Calculated properties

1. amorphous Si3N4 surface with 4.3 NH2 nm⁻² and 4.3 NH nm⁻², reaction Ru(dmbd)(CO)3 → Ru(dmbd)(CO)2* + CO (Ru(dmbd)(CO)3 = tricarbonyl(2,3-dimethylbutadiene)ruthenium) at a full inhibitor layer of acetylacetone (enol) (bound by Hacac + NH2* → C5H7O2* + NH3; 3.4 per nm²), 1.16 nm² supercell: rev-vdW-DF2//r²SCAN+rVV10 (remark: not checked against measurements; a structure isn't fully relaxed; from a constrained structure, not a true saddle; its edge-sharing tetrahedra may be unusually reactive; one patch of a glass that a learned potential made; the slab has a lower form) apparent barrier (transition state vs. separated reactants) 7.27 eV, activation barrier from the adsorbed state 7.80 eV, change in transition-state energy due to the inhibitor (inhibited − uninhibited, most favorable site on each) 6.23 eV
2. a-SiO2 with a surface OH coverage of 4.1 per nm², reaction O-H* + Hf(NMe2)4 → O-Hf(NMe2)3* + HNMe2 (Hf(NMe2)4 = tetrakis(dimethylamido)hafnium) at a full inhibitor layer of acetic acid (bound by AcOH + OH* → C2H3O2* + H2O; 3.4 per nm²), less one molecule per cell,, 1.45 nm² supercell: r²SCAN+rVV10 (remark: not checked against measurements; from a constrained structure, not a true saddle; one patch of a glass that a learned potential made; the slab has a lower form) apparent barrier (transition state vs. separated reactants) -0.89 eV, activation barrier from the adsorbed state 0.12 eV
3. amorphous HfO2 with 6.7 OH per nm², reaction O-H* + Hf(MeCp)2Me2 → O-Hf(MeCp)Me2* + MeCpH (Hf(MeCp)2Me2 = dimethylbis(methylcyclopentadienyl)hafnium) at a full inhibitor layer of butanethiol (bound by BuSH + OH* → C4H9S* + H2O; 3.3 per nm²), less one molecule per cell,, 1.19 nm² cell: ωB97M-V//r²SCAN+rVV10 (remark: not checked against measurements; an unconfirmed saddle; one patch of a glass that a learned potential made) apparent barrier (transition state vs. separated reactants) 0.36 eV, activation barrier from the adsorbed state 1.38 eV, change in transition-state energy due to the inhibitor (inhibited − uninhibited, most favorable site on each) 0.27 eV
4. clean W(110), reaction Hf(OtBu)4 → C16H35HfO4* + H* (by C-H scission; Hf(OtBu)4 = tetrakis(tert-butoxo)hafnium) at a full inhibitor layer of ethanol (bound by EtOH → C2H5O* + ½ H2; 6.7 per nm²), 1.48 nm² supercell: rev-vdW-DF2//r²SCAN+rVV10 (remark: not checked against measurements; an unconfirmed saddle) apparent barrier (transition state vs. separated reactants) 2.21 eV, activation barrier from the adsorbed state 2.90 eV, change in transition-state energy due to the inhibitor (inhibited − uninhibited, most favorable site on each) 4.43 eV